Calculated properties

r2SCAN+D3(BJ) predicts that Na2PtBr6 [R-3, rhombohedral] (remark: doubtful) has a hole mass (harmonic mean over directions) of 3.401 m_e.